Calculated properties

formula & symmetry & case & method & result & experiment \\
\hline
TaRe & Cmmm & Sc substitutional on Ta, 1 out of 16 & DFT (LDA) & unit-cell edge length a 3.146 Å; lattice parameter b 4.512 Å; c-axis length 4.402 Å; mean dopant-site bond length (CN = 8) 2.746 Å; atomic volume change ΔΩ/Ω$_{0}$ 0.056 % & - \\
Ta2B & I4/mcm & - & DFT-r2SCAN & unit-cell edge length a 5.796 Å; c-axis length 4.852 Å; mass density 15.19 g/cm³; average nearest-neighbor distance 2.461 Å; average distance between B and its 10 nearest neighbours 2.468 Å & a = 5.785 Å (CuAl2 type), density 15.18 g/cm³ (C16, tetragonal, calculated from the unit cell) \\
LaRu$_{2}$Cd$_{2}$B & P4/mmm & Ir substitutional on Ru, 1 out of 8 & DFT-PBEsol & unit-cell edge length a 4.250 Å; c-axis length 5.954 Å; mean dopant-site bond length (CN = 2) 2.132 Å; atomic volume change ΔΩ/Ω$_{0}$ 0.053 % & - \\
ordered In$_{0.75}$Ga$_{0.25}$P & P-43m & - & DFT-r2SCAN & unit-cell edge length a 5.791 Å & - \\
monoclinic silver(II) oxide & - & - & DFT-r2SCAN & unit-cell edge length a 5.791 Å; lattice parameter b 3.523 Å; c-axis length 5.540 Å; mass density 7.615 g/cm³; average nearest-neighbor distance 2.055 Å; ∠(a, c) of the conventional cell 107.1 deg & density 7.44 g/cm³ (298 K) \\
LiPdGa$_{2}$ & Fm-3m & Ge substitutional on Ga, 1 out of 16 & DFT-PBE & unit-cell edge length a 6.195 Å; mean dopant-site bond length (CN = 8) 2.685 Å; atomic volume change ΔΩ/Ω$_{0}$ 0.285 % & - \\
InGaAsSb & Pmm2 & - & DFT-PBE & unit-cell edge length a 4.377 Å; lattice parameter b 4.403 Å; c-axis length 12.39 Å; mass density 5.302 g/cm³; average nearest-neighbor distance 2.657 Å; minimum interatomic distance 2.562 Å & - \\
HfZrSe2Te2 & P3m1 & Ta substituting for Hf, 1 in 4 & PBE+D3(BJ) & unit-cell edge length a 3.759 Å; c-axis length 12.70 Å; mean dopant-site bond length (CN = 6) 2.719 Å; atomic volume change ΔΩ/Ω$_{0}$ -2.011 % & - \\
molybdenum & - & (110) thin film, ~9 Å thick & DFT (LDA) & unit-cell edge length a 3.115 Å; lattice parameter b 4.406 Å; average nearest-neighbor distance 2.613 Å; out-of-plane distance between the outermost atoms 6.404 Å & - \\
beta-silicon nitride & - & Al substitutional on Si, doped with 8.33% aluminum & DFT-PBEsol & unit-cell edge length a 7.671 Å; c-axis length 2.924 Å; mean dopant-site bond length (CN = 4) 1.833 Å; atomic volume change ΔΩ/Ω$_{0}$ 1.610 % & - \\
Bi$_{3}$SbTe$_{6}$ & P1 & - & PBE+D3(BJ) & unit-cell edge length a 4.354 Å; lattice parameter b 7.549 Å; c-axis length 10.43 Å & - \\
α-quartz beryllium fluoride & - & O substitutional on F, 1 out of 18 & DFT-r2SCAN & unit-cell edge length a 4.686 Å; c-axis length 5.138 Å; mean dopant-site bond length (CN = 2) 1.607 Å; atomic volume change ΔΩ/Ω$_{0}$ 0.615 % & - \\